crystal & symmetry & system & method & remark & result & experiment \\
\hline
(100)-oriented FeCoPtNi surface & I-4m2 & d_slab = 5.5 Å & PBEsol+DMFT & - & maximum long-time d-shell magnetic moment in the paramagnetic phase 2.838 μ_B; largest instantaneous d-shell moment m_inst 2.954 μ_B & - \\
LaTa2Ru3 & P4/mmm & neutral Ru_i center, 24-atom cell, chemical potentials of the pure elements & r²SCAN+SOC & doubtful: it includes the strain energy of another functional's geometry & formation energy E_f 3.77 eV & - \\
(111)-oriented Y3Al surface & Pm-3m & d_slab = 10.9 Å & r²SCAN+rVV10 & - & work function Φ 3.57 eV & - \\
Y3CuGeSe7 & P6_3 & - & r²SCAN & - & unit cell dimension a 10.27 Å; c 6.177 Å & a = 10.237, c = 6.057 Å (hexagonal) \\
SnTiNb2S8 & - & neutral V_S center (site 6 of 8) in a sheet, 36-site supercell & r²SCAN & - & work function Φ 5.60 eV & - \\
BaIr2 & P4332 & (001) surface, 10.0 Å film & PBEsol & - & density of states N(E) averaged over approximately E_F ± 0.2 eV 0.688 states/eV per atom & - \\
(101)-oriented Ir3Si surface & I4/mcm & d_slab = 4.4 Å & HSE06 & - & work function Φ 5.13 eV & - \\
MoFe4 & P-1 & - & r²SCAN & doubtful & bulk modulus B 197 GPa & - \\
Pb2CdSe2Te & P-3m1 & - & PBEsol & - & lowest zone-center optical phonon frequency (negative if imaginary) 51.76 cm^-1 & - \\
ζ-niobia & - & Zn_Nb center, site fraction 1/8 & r²SCAN & - & total magnetic moment per cell 3 μ_B; largest atomic spin magnetic moment 1.221 μ_B & - \\
Mn2Ga2S5 & P-3m1 & neutral V_S center (6-fold site), 36-atom cell, chemical potentials of the pure elements & HSE06 & not the ground state; doubtful: it includes the strain energy of another functional's geometry & formation energy E_f 3.77 eV & - \\
(10-10)-oriented Rh2In2Sn surface & P-3m1 & d_slab = 11.5 Å & r²SCAN & - & density of states N(E) averaged over approximately E_F ± 0.2 eV 0.540 states/eV per atom & - \\
Hf3TiS7Se & Cm & Bi_Hf center (next to 4 S and 2 Se), site fraction 1/9 & HSE06+D3(BJ) & - & computed largest E_g near the Fermi energy 1.259 eV; computed occupied-unoccupied gap 0.000 eV & - \\
Hf4Nb2C3N3 & P2/m & neutral V_Hf center (site 2 of 2), 24-site supercell & HISS & - & density of states N(E) averaged over approximately E_F ± 0.4 eV 0.165 states/eV per atom & - \\
VWGeSi3 & P4mm & Ga_Ge center, site fraction 1/4 & r²SCAN & - & unit cell dimension a 3.194 Å; c 7.902 Å; avg. dopant–NN distance (10 neighbors) 2.659 Å; relative change in mean atomic volume 0.113 % & - \\
Mg2C3 & C2/m & (100) surface, 4.7 Å film & HSE06 & - & computed minimum vertical band gap 2.546 eV & - \\
(110)-oriented Nb5W3 surface & P4/mmm & d_slab = 9.1 Å & PBEsol & - & work function Φ 4.61 eV & - \\
trinickel aluminide & P6_3/mmc & neutral Al_Ni center, 24-site supercell & HSE06 & - & density of states N(E) averaged over approximately E_F ± 0.4 eV 0.277 states/eV per atom; spin polarization ratio near the Fermi energy -4.50 %; largest atomic spin magnetic moment 0.718 μ_B & - \\
MnFe & R-3m & (11-20) surface, 6.1 Å film & PBEsol & doubtful & mean NN distance 2.408 Å; vertical distance between the film's topmost and bottommost nuclei 4.919 Å; shortest nearest-neighbor distance 2.395 Å & - \\
lead sulphide & P2_1/m & - & LDA & - & computed minimum vertical band gap 0.484 eV & PbS (rocksalt, Fm-3m): smallest direct gap 0.41 eV (300 K, direct) \\
LaRhSi2 & P2_1/m & neutral V_Si center (6-fold site), 32-site supercell & PBEsol & - & density of states N(E) averaged over approximately E_F ± 0.4 eV 0.481 states/eV per atom & - \\
(001)-oriented FePd3Cu surface & Cmcm & d_slab = 5.8 Å & r²SCAN & - & net spin moment 0.88 μB per atom & - \\
Ga5Al2PAs6 & I-4m2 & Sb_As center (site 2 of 3), site fraction 1/12 & SOGGA & doubtful: it includes the strain energy of another functional's geometry & substitution energy 0.61 eV & - \\
Ni2CuAl & I-4m2 & - & EAM (force field) & - & elastic stiffness c44 54.88 GPa; ν_H 0.316 & - \\
SrNi2Ga2 & Cmme & - & HSE06 & - & density of states N(E) averaged over approximately E_F ± 0.4 eV 0.433 states/eV per atom & - \\
MgScPt4Si2 & Amm2 & Cu substituting for Pt (site 2 of 2), 1 in 12 & PET-MAD-S 1.6 (machine-learned potential) & - & substitution energy 1.18 eV & - \\
(001)-oriented MgFeF4 surface & C2/c & d_slab = 7.1 Å & PET-OMat-S (machine-learned potential) & - & E_surf 0.50 J m⁻² & - \\
sulvanite-type copper tantalum telluride & - & Bi_Te center, site fraction 1/16 & HSE06 & doubtful: it includes the strain energy of another functional's geometry & substitution energy 2.20 eV & - \\
CaCu2P2 & I4/mmm & Cl_P center, site fraction 1/18 & PBEsol & - & density of states N(E) averaged over approximately E_F ± 0.4 eV 0.287 states/eV per atom & - \\
MoSeTe & P6_3mc & two-dimensional crystal, 1 monolayer & HSE06 & - & computed minimum vertical band gap 1.782 eV; hole conductivity effective mass (directional harmonic mean) 0.698 m_0 & - \\
Cu2InAlO4 & Pmma & - & r²SCAN & - & unit cell dimension a 11.40 Å; cell parameter along the b axis 3.056 Å; c 5.415 Å & - \\
V2W & P63/mmc & (10-10) surface, 12.7 Å film & OFR2 & doubtful: it includes the strain energy of another functional's geometry & E_surf 3.12 J m⁻² & - \\